DFT results

Ge(111), with one F on each top Ge atom, etch step (*Ge)2GeF2 + HF(g) → (*Ge)GeF3 + *GeH (HF breaking the Ge-Ge back bond; once the site has reacted with 1 F2), 1.25 nm² cell / r2SCAN+rVV10 (remark: an adsorbed atom starts beneath the surface; other bonds change too) / Ge-F distance at the transition state (a bond that the reaction forms) 2.17 Å / Ge-H distance at the transition state (a bond that the reaction forms) 2.33 Å / scissile F–H bond length in the transition structure 0.95 Å / TS bond distance of the Ge–Ge bond cleaved in the reaction 4.07 Å
Si$_{0.5}$Ge$_{0.5}$(100)-(2×1), with one H on each dimer atom, etch step (*Ge)2GeF2 + HF(g) + H2O(g) → (*Ge)GeF3 + *GeH + H2O(g) (HF breaking the Ge-Ge back bond, with H2O as the proton's relay; once the site has reacted with 1 HF), 1.22 nm² surface cell / r2SCAN+rVV10 (remark: one random arrangement of the alloy) / Ge-F separation at the saddle point (bond formed in the reaction) 1.76 Å / O-H separation at the saddle point (bond formed in the reaction) 0.97 Å / Ge-H separation at the saddle point (bond formed in the reaction) 1.96 Å / r(F-H) at the TS, bond broken 2.60 Å / r(O-H) at the TS, bond broken 1.15 Å / Ge-Ge distance at the transition state, a bond that the reaction breaks 3.25 Å